MgPbGeO₄ in Pmc2₁, no. 26 / r2SCAN / electronic density of states near the Fermi level (within about 0.4 eV) 0.109 states/eV per atom
HfRuVSi₂ in I-4m2, no. 119 / r2SCAN (remark: doubtful) / formation energy from the elements -0.60 eV/atom
IrAg₇ in Fm-3m, no. 225, +3% biaxial strain in (001), no Poisson relaxation / PBEsol / wavenumber of the lowest-lying optical phonon at the Brillouin zone centre (negative if imaginary) 66.81 1/cm
LaHf₂Zn in P4/mmm, no. 123 / PBEsol / ρλ figure of merit for basal-plane transport 15.19 10⁻¹⁶ Ω m² / c-axis resistivity–mean free path product 24.75 10⁻¹⁶ Ω m² / VRH Poisson's ratio 0.286 / speed of sound (longitudinal, polycrystalline) 3.515 km s⁻¹ / isotropic aggregate V_S 1.925 km s⁻¹ / elastic-constant Debye temperature T_D 228.9 K
Mg₅CdPt₄Au₂ in I4/mmm, no. 139 / MS0 / average volume per atom 16.0 Å³/atom
Mg₂CdZnSe₄ in Cm, no. 8 / r2SCAN / wavenumber of the lowest-lying optical phonon at the Brillouin zone centre (negative if imaginary) 42.49 1/cm / mean electronic dielectric constant ε_∞ 5.188 / polarization-averaged long-wavelength refractive index 2.278
W2AuPd3 in Pmm2, +2.4% uniaxial strain along [001] / PBEsol / electronic density of states near the Fermi level (within about 0.2 eV) 0.526 states/eV per atom / E_strain 8.469 meV/atom / uniaxial tensile stress (negative in compression) 7.234 GPa
PdTe₃Se₂ in P2/m, no. 10 / PET-OMAD-S (machine-learned potential) / formation energy from the elements -0.18 eV/atom
NaScH₄ in Cmcm, no. 63 / DD-RSH-CAM / theoretical band-gap energy 3.71 eV
TaTiRu₆ in P4/mmm, no. 123 / PET-OMAD-S (machine-learned potential) (remark: without LO-TO splitting) / highest Γ-point phonon frequency 245 1/cm
Hg₂ZnSSe₂ in Imm2, no. 44, fixed Cd₂ZnSSe₂ cell / r2SCAN / wavenumber of the lowest-lying optical phonon at the Brillouin zone centre (negative if imaginary) 17.75 1/cm
Ti₄NbCo₃ in P4/mmm, no. 123 / r²SCAN+rVV10 (remark: doubtful: the cells may be in different spin or electronic states, so their differences needn't come from the stated change) / electronic density of states near the Fermi level (within about 0.2 eV) 0.722 states/eV per atom